First-principles data

Cs2CuVS4 (cesium copper vanadium sulfide) [Fddd] | r²SCAN+rVV10 | calculated Kane parameter E_p for the transition across the lowest direct bandgap: 0.02 eV
Sr2BaGeBr2 [P-3m1] | r²SCAN+rVV10 | calculated Kane parameter E_p for the transition across the lowest direct bandgap: 0.12 eV
BiSBr [C2/m] | r²SCAN+rVV10 | calculated Kane parameter E_p for the transition across the lowest direct bandgap: 0.00 eV | calculated optical absorption edge minus bandgap: 0.49 eV
CsGeSiH [P3m1] | DFT (r2SCAN) | calculated Kane parameter E_p for the transition across the lowest direct bandgap: 11.51 eV | calculated optical absorption edge minus bandgap: 0.02 eV
LiAgGe2Te3 [R3m], gap: HSE06, wavelength: 589, thickness: 500 | r²SCAN+rVV10 | calculated Kane parameter E_p for the transition across the lowest direct bandgap: 2.55 eV
K2SnO3 (potassium tin oxide) [Pnma], gap: HSE06, wavelength: 589, thickness: 500 | DFT (r2SCAN) | calculated Kane parameter E_p for the transition across the lowest direct bandgap: 0.64 eV
K2NiF4-type Cs2CdCl4 [I4/mmm] | r²SCAN+rVV10 | calculated Kane parameter E_p for the transition across the lowest direct bandgap: 1.75 eV
LiScCl4 [P2/m] | r²SCAN+rVV10 | calculated Kane parameter E_p for the transition across the lowest direct bandgap: 0.07 eV
Hg2PdF4 [Immm] | DFT (r2SCAN) | calculated Kane parameter E_p for the transition across the lowest direct bandgap: 1.65 eV
Rb2TeI4Cl2 [I4/mmm], gap: HSE06, wavelength: 589, thickness: 500 | DFT (r2SCAN) | calculated Kane parameter E_p for the transition across the lowest direct bandgap: 1.90 eV
BaMgPF [P4/nmm] | DFT (r2SCAN) | calculated Kane parameter E_p for the transition across the lowest direct bandgap: 0.00 eV
BaSrCaSeO6 [F-43m] | DFT (r2SCAN) | calculated Kane parameter E_p for the transition across the lowest direct bandgap: 0.00 eV
Sb2O3 [Pccn] | DFT (r2SCAN) | calculated Kane parameter E_p for the transition across the lowest direct bandgap: 0.83 eV
Ga3SbTe2 [P3m1] | r²SCAN+rVV10 | calculated Kane parameter E_p for the transition across the lowest direct bandgap: 2.28 eV
ordered Ga0.5Al0.5Se [R3m] | r²SCAN+rVV10 | calculated Kane parameter E_p for the transition across the lowest direct bandgap: 2.69 eV
Rb2AgP [Cmcm] | r²SCAN+rVV10 | calculated Kane parameter E_p for the transition across the lowest direct bandgap: 0.29 eV | calculated optical absorption edge minus bandgap: 0.38 eV